Simulation summary

Within PBEsol, Mg3CdZn2Te3S3 (Pm) is found to have a cell volume per atom of 26.3 Å³/atom.